Formula; Space group; Theory; Lowest optical vibration at Γ [cm⁻¹]; Highest vibration at Γ, with the longitudinal shift [cm⁻¹]
I6Li2Pd; C2/m; r2SCAN+rVV10; 27; 320